GGA-PBE predicts that the SrAl₂Si₂ (101̄1) surface in No. 164 (6.5 Å thin film) has an average nearest-neighbor distance of 2.585 Å, a z_max − z_min of the slab's atomic positions of 5.999 Å and a minimum interatomic distance of 2.396 Å.
GGA-PBEsol gives the RuCo₃Ni₂ (112̄0) surface in No. 156 (7.6 Å thin film) an average nearest-neighbor distance of 2.381 Å, a z_max − z_min of the slab's atomic positions of 6.455 Å and a minimum interatomic distance of 2.344 Å.
GGA-PBE gives the In₂GaAl₂As₅ (010) surface in No. 8 (6.3 Å thin film) an average nearest-neighbor distance of 2.511 Å, a z_max − z_min of the slab's atomic positions of 4.865 Å and a minimum interatomic distance of 2.444 Å.
r²SCAN gives the Si₃As₃N (0001) surface in No. 176 (7.7 Å thin film) an average nearest-neighbor distance of 2.031 Å, a z_max − z_min of the slab's atomic positions of 6.448 Å and a minimum interatomic distance of 1.739 Å.
GGA-PBE gives the (100) surface of Ni2InSb in Pmn21 (5.7 Å film) an average nearest-neighbor distance of 2.527 Å, a z_max − z_min of the slab's atomic positions of 4.114 Å and a minimum interatomic distance of 2.471 Å.
GGA-PBE gives the (11-20) surface of Cd3S2Te in P-3m1 (8.0 Å film) an average nearest-neighbor distance of 2.602 Å, a z_max − z_min of the slab's atomic positions of 7.325 Å and a minimum interatomic distance of 2.508 Å.
GGA-PBE gives the Ti₂GaAl (110) surface in No. 47 (4.6 Å thin film) an average nearest-neighbor distance of 2.750 Å, a z_max − z_min of the slab's atomic positions of 2.476 Å and a minimum interatomic distance of 2.694 Å.
GGA-PBE predicts that the FeSi-type RuGe (001) surface (4.9 Å thin film) has an average nearest-neighbor distance of 2.415 Å, a z_max − z_min of the slab's atomic positions of 3.098 Å and a minimum interatomic distance of 2.415 Å.
GGA-PBEsol gives the (10-10) surface of hcp Ru in P63/mmc (11.7 Å film) an average nearest-neighbor distance of 2.608 Å, a z_max − z_min of the slab's atomic positions of 9.879 Å and a minimum interatomic distance of 2.592 Å.
GGA-PBEsol predicts that a (100)-oriented film of HfWNi₄ (approximately 8 Å in thickness, {001}-oriented in the parent tetragonal frame, platinum in place of the outermost nickel) has an average nearest-neighbor distance of 2.558 Å, a geometric thickness (center to center of the outermost atoms) of 6.855 Å and a minimum distance d_min from a substitution site to any atom in the rest of the slab of 2.643 Å.
rev-vdW-DF2 gives a free-standing 2D crystal of NiIBr in No. 160 (4-layer) an average nearest-neighbor distance of 2.617 Å, a geometric thickness (center to center of the outermost atoms) of 21.77 Å and an average spacing between adjacent layers of 6.284 Å.
GGA-PBE gives the potassium (111) surface in No. 229 (16.8 Å thin film) an average nearest-neighbor distance of 4.469 Å, a z_max − z_min of the slab's atomic positions of 14.91 Å and a minimum interatomic distance of 4.454 Å.
GGA-PBE gives the (001) surface of ScBN2 in C2/m (9.9 Å film) an average nearest-neighbor distance of 1.657 Å, a z_max − z_min of the slab's atomic positions of 7.779 Å and a minimum interatomic distance of 1.427 Å.
PBE+D3(BJ) gives a free-standing 2D crystal of 4H-tin diselenide (thickness 1 layer) an average nearest-neighbor distance of 2.728 Å, a geometric thickness (center to center of the outermost atoms) of 3.202 Å and a lattice parameter a of 3.826 Å.
GGA-PBEsol predicts that the W₂MoSi₆ (001) surface in No. 69 (20.4 Å thin film) has an average nearest-neighbor distance of 2.555 Å, a z_max − z_min of the slab's atomic positions of 18.15 Å and a minimum interatomic distance of 2.489 Å.
GGA-PBEsol gives the cupric oxide (101) surface in No. 131 (5.0 Å thin film) an average nearest-neighbor distance of 1.837 Å, a z_max − z_min of the slab's atomic positions of 3.485 Å and a minimum interatomic distance of 1.812 Å.
GGA-PBE predicts that the zinc tin nitride (100) surface in No. 29 (5.9 Å thin film) has an average nearest-neighbor distance of 1.970 Å, a z_max − z_min of the slab's atomic positions of 3.868 Å and a minimum interatomic distance of 1.908 Å.
DFT-LDA predicts that the (11-20) surface of HfSiC2 in P3m1 (10.0 Å film) has an average nearest-neighbor distance of 1.899 Å, a z_max − z_min of the slab's atomic positions of 8.699 Å and a minimum interatomic distance of 1.777 Å.
GGA-PBEsol predicts that the In₃Al₂As₄Sb (010) surface in No. 8 (4.3 Å thin film) has an average nearest-neighbor distance of 2.510 Å, a z_max − z_min of the slab's atomic positions of 3.013 Å and a minimum interatomic distance of 2.407 Å.
GGA-PBE predicts that the RhIrO₄ (100) surface in No. 65 (12.8 Å thin film) has an average nearest-neighbor distance of 1.966 Å, a z_max − z_min of the slab's atomic positions of 12.07 Å and a minimum interatomic distance of 1.924 Å.
GGA-PBEsol predicts that the CdCrTe₂ (010) surface in No. 160 (8.9 Å thin film) has an average nearest-neighbor distance of 2.681 Å, a z_max − z_min of the slab's atomic positions of 6.416 Å and a minimum interatomic distance of 2.580 Å.
GGA-PBEsol gives the GaAl₃O₆ (112̄0) surface in No. 148 (4.8 Å thin film) an average nearest-neighbor distance of 1.761 Å, a z_max − z_min of the slab's atomic positions of 4.105 Å and a minimum interatomic distance of 1.697 Å.
GGA-PBE predicts that the Sc₅AlN₆ (100) surface in No. 12 (6.7 Å thin film) has an average nearest-neighbor distance of 2.143 Å, a z_max − z_min of the slab's atomic positions of 4.348 Å and a minimum interatomic distance of 2.109 Å.
GGA-PBEsol predicts that a (112̄0)-oriented film of LuLa (≈11 Å thick, La → Sc substitution at the outermost La sites) has an average nearest-neighbor distance of 3.338 Å, a geometric thickness (center to center of the outermost atoms) of 8.473 Å and a minimum distance d_min from a substitution site to any atom in the rest of the slab of 3.281 Å.
r²SCAN gives the (11-20) surface of MgHgTe2 in R3m (6.9 Å film) an average nearest-neighbor distance of 2.765 Å, a z_max − z_min of the slab's atomic positions of 5.085 Å and a minimum interatomic distance of 2.739 Å.
GGA-PBE gives a (111)-oriented film of nickel (≈12 Å thick, Ni → Fe substitution at the outermost Ni sites) an average nearest-neighbor distance of 2.487 Å, a geometric thickness (center to center of the outermost atoms) of 10.23 Å and a minimum distance d_min from a substitution site to any atom in the rest of the slab of 2.493 Å.
GGA-PBE predicts that the (110) surface of β-LiAl in Fd-3m (15.7 Å film) has an average nearest-neighbor distance of 2.730 Å, a z_max − z_min of the slab's atomic positions of 13.88 Å and a minimum interatomic distance of 2.665 Å.
GGA-PBEsol predicts that the B1 aluminum arsenide (001) surface (13.1 Å thin film) has an average nearest-neighbor distance of 2.583 Å, a z_max − z_min of the slab's atomic positions of 10.76 Å and a minimum interatomic distance of 2.542 Å.
GGA-PBE predicts that the L12 Zr₃Al (111) surface (10.1 Å thin film) has an average nearest-neighbor distance of 3.013 Å, a z_max − z_min of the slab's atomic positions of 7.550 Å and a minimum interatomic distance of 2.981 Å.
GGA-PBE predicts that a (11-20) film of In2PSb (about 9 Å thick ({110} on the underlying cubic axes), with Bi for the outermost Sb) has an average nearest-neighbor distance of 2.644 Å, a geometric thickness (center to center of the outermost atoms) of 7.972 Å and a minimum distance d_min from a substitution site to any atom in the rest of the slab of 2.902 Å.
r2SCAN+D3(BJ) predicts that a free-standing 2D crystal of AlIn₃Se₄ in No. 1 (2-layer) has an average nearest-neighbor distance of 2.539 Å, a geometric thickness (center to center of the outermost atoms) of 8.334 Å and an average spacing between adjacent layers of 5.032 Å.
GGA-PBEsol predicts that the WMo (100) surface in No. 65 (9.4 Å thin film) has an average nearest-neighbor distance of 2.642 Å, a z_max − z_min of the slab's atomic positions of 7.585 Å and a minimum interatomic distance of 2.608 Å.